Relaxed structures from a DFT study of perovskite CaTiO3 with 1 C for Ti in 8 formula units; stress-free

They can include metastable forms, forms that only their symmetry keeps from distorting, and reference structures, such as a clean host or a free molecule. Many lattices were held, and may come from another functional. Learned potentials proposed many of the starting structures, and made any amorphous part.

A crystal, started in the perovskite structure (1 C, 8 Ca, 24 O and 7 Ti atoms), loosely relaxed in PBEsol with the lattice free:
40
Lattice="7.6327 -0.0126 0.0604 -0.0127 7.6355 0.039 0.0604 0.039 7.6324" pbc="T T T"
O 5.469 6.019 0.074
O 2.231 6.184 0.053
Ca 3.81 4.039 0.201
Ca 3.983 0.06 0.417
O 3.867 2.147 1.483
O 1.659 3.881 1.516
O 6.123 3.837 1.656
O 0.048 6.145 1.768
Ti 1.908 5.801 1.936
Ti 2.035 1.997 2.039
Ti 5.791 1.969 1.951
Ti 5.751 5.7 2.068
O 2.299 0.068 2.22
O 0.046 1.728 2.192
O 3.871 5.405 2.185
O 5.5 0.014 2.253
Ca 0.146 3.779 3.608
O 2.279 2.378 3.699
Ca 0.029 7.549 3.745
O 5.307 2.206 3.84
O 6.096 5.422 3.899
O 1.66 5.56 3.861
Ca 3.852 0.265 3.97
Ca 3.807 3.995 4.135
O 6.021 0.06 5.441
O 7.525 2.427 5.442
O 3.863 6.061 5.404
O 1.641 0.281 5.513
Ti 5.885 2.006 5.714
Ti 1.956 5.681 5.836
Ti 5.706 5.782 5.818
O 3.495 1.382 6.1
O 5.313 3.859 6.052
O 2.276 4.006 6.141
O 0.044 5.606 6.109
C 2.256 1.109 6.306
O 1.657 1.513 7.379
Ca 0.187 3.605 7.403
O 6.071 1.655 7.642
Ca 7.558 7.495 7.596

A crystal, started in the perovskite structure (1 C, 8 Ca, 24 O and 7 Ti atoms), relaxed in PBEsol with the lattice free:
40
Lattice="7.628 -0.1194 -0.0527 -0.1194 7.6575 0.0324 -0.0528 0.0326 7.5977" pbc="T T T"
Ca 7.319 -0.074 -0.011
O 6.226 2.048 -0.025
O 5.418 5.325 -0.004
Ca 7.357 4.072 0.061
O 3.803 2.12 1.456
O 1.525 3.786 1.517
O -0.104 6.05 1.648
O 5.252 7.572 1.553
Ti 5.731 1.869 1.845
Ti 1.796 5.714 1.905
Ti 5.548 5.708 1.887
Ti 1.92 1.943 1.988
O 2.092 7.609 2.113
O -0.008 1.564 2.214
O 5.972 3.742 2.168
O 3.713 5.347 2.23
O 2.174 2.282 3.658
Ca 3.846 7.523 3.729
O 5.422 1.647 3.771
Ca 0.093 3.548 3.817
Ca 3.972 3.623 3.824
O 1.42 5.418 3.799
O 5.8 6.098 3.79
Ca 0.133 7.545 3.852
O 2.201 7.498 5.308
O 6.029 3.78 5.358
O 3.699 5.238 5.438
O 0.187 1.644 5.492
Ti 5.615 5.675 5.647
Ti 5.56 1.907 5.737
Ti 1.854 5.85 5.658
O 5.417 -0.058 5.974
O -0.102 6.062 6.03
O 3.899 2.238 6.061
O 1.333 3.451 6.133
C 1.037 2.21 6.297
O 1.466 1.551 7.322
Ca 3.543 0.254 7.444
Ca 3.482 3.948 7.568
O 2.128 5.895 7.576

A crystal, started in the perovskite structure (1 C, 8 Ca, 24 O and 7 Ti atoms), relaxed in r2SCAN+rVV10 with the lattice free:
40
Lattice="7.6331 -0.1103 -0.0543 -0.1103 7.6631 0.0334 -0.0543 0.0335 7.6082" pbc="T T T"
Ca 7.345 -0.063 -0.009
O 6.223 2.058 -0.027
O 5.426 5.34 -0.005
Ca 7.372 4.082 0.057
O 3.81 2.125 1.465
O 1.531 3.786 1.528
O 5.265 7.584 1.559
O -0.098 6.052 1.659
Ti 5.735 1.879 1.844
Ti 1.807 5.719 1.909
Ti 5.56 5.721 1.893
Ti 1.92 1.942 1.989
O 2.102 7.616 2.101
O -0.005 1.563 2.203
O 5.978 3.752 2.167
O 3.72 5.355 2.226
O 2.176 2.255 3.663
Ca 3.845 7.553 3.74
O 5.448 1.654 3.775
Ca 0.092 3.557 3.822
Ca 3.963 3.632 3.83
O 1.435 5.422 3.806
O 5.804 6.103 3.795
Ca 0.125 7.563 3.866
O 2.198 7.506 5.328
O 6.038 3.791 5.372
O 3.706 5.251 5.45
O 0.192 1.653 5.514
Ti 5.568 1.919 5.743
Ti 5.618 5.69 5.659
Ti 1.855 5.856 5.667
O 5.425 -0.051 5.976
O 3.902 2.24 6.048
O -0.098 6.067 6.034
O 1.345 3.457 6.129
C 1.048 2.222 6.303
O 1.479 1.575 7.33
Ca 3.549 0.248 7.455
Ca 3.493 3.949 7.576
O 2.122 5.896 7.588

A crystal, started in the perovskite structure (1 C, 8 Ca, 24 O and 7 Ti atoms), relaxed in LDA with the lattice free:
40
Lattice="7.5479 -0.1289 -0.0508 -0.129 7.5728 0.0312 -0.051 0.0315 7.5134" pbc="T T T"
Ca 7.237 -0.075 -0.009
O 6.172 2.029 -0.028
O 5.342 5.254 -0.007
Ca 7.272 4.028 0.055
O 3.76 2.108 1.438
O 5.299 -0.083 1.489
O 1.492 3.741 1.497
O 7.434 5.868 1.57
Ti 5.66 1.816 1.817
Ti 1.778 5.636 1.889
Ti 5.5 5.617 1.883
Ti 1.896 1.905 1.962
O 2.071 7.526 2.091
O -0.01 1.532 2.184
O 5.91 3.703 2.153
O 3.663 5.278 2.227
O 2.139 2.252 3.628
O 5.366 1.617 3.728
O 5.742 6.05 3.747
Ca 3.799 7.414 3.692
Ca 0.091 3.488 3.766
Ca 3.931 3.556 3.78
O 1.376 5.355 3.758
Ca 0.14 7.463 3.816
O 5.971 3.733 5.286
O 2.167 7.417 5.25
O 0.184 1.624 5.429
O 3.653 5.171 5.361
Ti 5.54 5.598 5.591
Ti 1.816 5.773 5.6
Ti 5.503 1.873 5.672
O 5.353 -0.061 5.917
O 3.847 2.215 5.993
O -0.108 6.003 5.978
O 1.319 3.427 6.062
C 1.03 2.191 6.225
O 1.459 1.539 7.246
Ca 3.495 0.249 7.358
Ca 3.433 3.899 7.479
O 2.111 5.824 7.494
